{"formula": "wurtzite AlN doped with 8.33% La on the cation sites", "case": "film orientation (0001), +1% biaxial strain, Al44La4N48 simulation cell, one quasi-random structure", "xc": "r²SCAN+rVV10", "remark": "this method missed its lab check", "high-frequency dielectric constant perpendicular to the c axis": 4.69, "ε_∞ parallel to c": 4.82}
{"formula": "wz-AlN:Mg,Ta with 16.7% Mg and 8.33% Ta as percentages of all cation sites", "case": "film orientation (0001), -1% biaxial strain, Al36Mg8Ta4N48 simulation cell, one quasi-random structure", "xc": "r²SCAN+rVV10", "remark": "this method missed its lab check", "high-frequency dielectric constant perpendicular to the c axis": 4.55, "ε_∞ parallel to c": 4.81}
{"formula": "layer-ordered wurtzite AlN with Y on 16.7% of cation sites, filling one basal plane after the next adjacent one", "case": "unstrained Al40Y8N48 supercell", "xc": "r²SCAN+rVV10", "remark": "this method missed its lab check", "high-frequency dielectric constant perpendicular to the c axis": 4.92, "ε_∞ parallel to c": 4.79}
{"formula": "wurtzite AlN with Zn on 16.7% of the cation sites and Zr on 16.7% of the cation sites", "case": "(0001) film at -2% biaxial strain, one quasi-random Al32Zn8Zr8N48 cell", "xc": "r²SCAN+rVV10", "remark": "this method missed its lab check", "high-frequency dielectric constant perpendicular to the c axis": 5.24, "ε_∞ parallel to c": 5.44}
{"formula": "wurtzite GaN doped with 33.3% La on the cation sites", "case": "film orientation (0001), +3% biaxial strain, Ga32La16N48 simulation cell, one quasi-random structure", "xc": "PBEsol", "remark": "the same calculation in r2SCAN+rVV10 missed its lab check", "high-frequency dielectric constant perpendicular to the c axis": 7.72, "ε_∞ parallel to c": 7.51}
{"formula": "wz-GaN:Mg,Si with 4.17% Mg and 4.17% Si as percentages of all cation sites", "case": "unstressed, disorder represented by a single Ga44Mg2Si2N48 quasirandom cell", "xc": "r2SCAN", "remark": "the same calculation in r2SCAN+rVV10 missed its lab check", "high-frequency dielectric constant perpendicular to the c axis": 5.28, "ε_∞ parallel to c": 5.43}
{"formula": "wz-GaN:Ca,Sn with 8.33% Ca and 8.33% Sn as percentages of all cation sites", "case": "unstressed, disorder represented by a single Ga40Ca4Sn4N48 quasirandom cell", "xc": "HSE06", "remark": "the same calculation in r2SCAN+rVV10 missed its lab check", "high-frequency dielectric constant perpendicular to the c axis": 5.29, "ε_∞ parallel to c": 5.42}
{"formula": "wurtzite GaN doped with 58.3% Sc on the cation sites", "case": "unstressed, disorder represented by a single Sc28Ga20N48 quasirandom cell", "xc": "r²SCAN+rVV10", "remark": "this method missed its lab check", "high-frequency dielectric constant perpendicular to the c axis": 6.06, "ε_∞ parallel to c": 6.36}
{"formula": "wz-ZnO:Li,Al with 8.33% Li and 8.33% Al as percentages of all cation sites", "case": "unstressed, disorder represented by a single Zn40Li4Al4O48 quasirandom cell", "xc": "PBEsol", "remark": "the same calculation in r2SCAN+rVV10 missed its lab check", "high-frequency dielectric constant perpendicular to the c axis": 4.66, "ε_∞ parallel to c": 4.70}
{"formula": "wurtzite AlN with Ca on 8.33% of the cation sites and Zr on 8.33% of the cation sites", "case": "(0001) film at 0% biaxial strain, one quasi-random Al40Ca4Zr4N48 cell", "xc": "r²SCAN+rVV10", "remark": "this method missed its lab check", "high-frequency dielectric constant perpendicular to the c axis": 4.68, "ε_∞ parallel to c": 4.90}
{"formula": "wurtzite AlN doped with 41.7% Y on the cation sites", "case": "unstressed, disorder represented by a single Al28Y20N48 quasirandom cell", "xc": "HSE06", "remark": "the same calculation in r2SCAN+rVV10 missed its lab check", "high-frequency dielectric constant perpendicular to the c axis": 5.06, "ε_∞ parallel to c": 5.15}
{"formula": "layer-ordered wurtzite AlN with all dopants in every second basal plane (Mg on 12.5% and Zr on 12.5% of all cation sites)", "case": "unstrained Al36Mg6Zr6N48 supercell", "xc": "PBEsol", "remark": "the same calculation in r2SCAN+rVV10 missed its lab check", "high-frequency dielectric constant perpendicular to the c axis": 5.24, "ε_∞ parallel to c": 5.42}
{"formula": "Ce-doped wurtzite Zn0.67Mg0.33O with Ce on 2.08% of cation sites and charge-compensating vacancies on 2.08% of cation sites", "case": "unstressed, disorder represented by a single Zn30Mg16CeO48 quasirandom cell", "xc": "LDA", "remark": "the same calculation in r2SCAN+rVV10 missed its lab check", "high-frequency dielectric constant perpendicular to the c axis": 4.09, "ε_∞ parallel to c": 4.18}
{"formula": "wz-AlN:Ca,Hf with 12.5% Ca and 12.5% Hf as percentages of all cation sites", "case": "unstressed, disorder represented by a single Al36Ca6Hf6N48 quasirandom cell", "xc": "r²SCAN+rVV10", "remark": "this method missed its lab check", "high-frequency dielectric constant perpendicular to the c axis": 4.78, "ε_∞ parallel to c": 5.00}
{"formula": "wurtzite Zn0.67Mg0.33O doped with 4.17% Sr on the cation sites", "case": "unstressed, disorder represented by a single Zn30Mg16Sr2O48 quasirandom cell", "xc": "r2SCAN", "remark": "the same calculation in r2SCAN+rVV10 missed its lab check", "high-frequency dielectric constant perpendicular to the c axis": 3.62, "ε_∞ parallel to c": 3.68}
{"formula": "wurtzite AlN with Y on 8.33% of the cation sites", "case": "(0001) film at -3% biaxial strain, one quasi-random Al44Y4N48 cell", "xc": "r2SCAN", "remark": "the same calculation in r2SCAN+rVV10 missed its lab check", "high-frequency dielectric constant perpendicular to the c axis": 4.41, "ε_∞ parallel to c": 4.63}
{"formula": "wurtzite AlN doped with 4.17% Gd on the cation sites", "case": "unstressed, disorder represented by a single Al46Gd2N48 quasirandom cell", "xc": "LDA", "remark": "the same calculation in r2SCAN+rVV10 missed its lab check", "high-frequency dielectric constant perpendicular to the c axis": 4.65, "ε_∞ parallel to c": 4.84}
{"formula": "wurtzite AlN:Mg (6.25% of cation sites) with compensating N vacancies (2.08% of N sites)", "case": "unstressed, disorder represented by a single Al45Mg3N47 quasirandom cell", "xc": "LDA", "remark": "the same calculation in r2SCAN+rVV10 missed its lab check", "high-frequency dielectric constant perpendicular to the c axis": 4.56, "ε_∞ parallel to c": 4.84}
{"formula": "Si-doped wurtzite Al0.75Sc0.25N with Si on 6.25% of cation sites and charge-compensating vacancies on 2.08% of cation sites", "case": "film orientation (0001), -3% biaxial strain, Al32Sc12Si3N48 simulation cell, one quasi-random structure", "xc": "LDA", "remark": "the same calculation in r2SCAN+rVV10 missed its lab check", "high-frequency dielectric constant perpendicular to the c axis": 5.15, "ε_∞ parallel to c": 5.42}
{"formula": "wurtzite ZnO with 4.17% of the anions replaced by S", "case": "unstrained Zn48O46S2 supercell", "xc": "LDA", "remark": "the same calculation in r2SCAN+rVV10 missed its lab check", "high-frequency dielectric constant perpendicular to the c axis": 5.12, "ε_∞ parallel to c": 5.23}
{"formula": "wurtzite Al0.83Sc0.17N doped with 33.3% Ga on the cation sites", "case": "unstressed, disorder represented by a single Al24Ga16Sc8N48 quasirandom cell", "xc": "r2SCAN", "remark": "the same calculation in r2SCAN+rVV10 missed its lab check", "high-frequency dielectric constant perpendicular to the c axis": 4.96, "ε_∞ parallel to c": 5.13}
{"formula": "wurtzite Al0.75Sc0.25N with Ca on 2.08% of the cation sites and Hf on 2.08% of the cation sites", "case": "stress-free, one quasi-random Al34Sc12HfCaN48 cell", "xc": "r2SCAN", "remark": "the same calculation in r2SCAN+rVV10 missed its lab check", "high-frequency dielectric constant perpendicular to the c axis": 4.86, "ε_∞ parallel to c": 5.07}
{"formula": "B-doped wurtzite AlN with B on 16.7% of cation sites, confined to alternate (0001) planes", "case": "unstrained Al40B8N48 supercell", "xc": "HSE06", "remark": "the same calculation in r2SCAN+rVV10 missed its lab check", "high-frequency dielectric constant perpendicular to the c axis": 4.27, "ε_∞ parallel to c": 4.40}
{"formula": "wurtzite Al0.83Sc0.17N doped with 8.33% Ga on the cation sites", "case": "unstressed, disorder represented by a single Al36Sc8Ga4N48 quasirandom cell", "xc": "HSE06", "remark": "the same calculation in r2SCAN+rVV10 missed its lab check", "high-frequency dielectric constant perpendicular to the c axis": 4.52, "ε_∞ parallel to c": 4.71}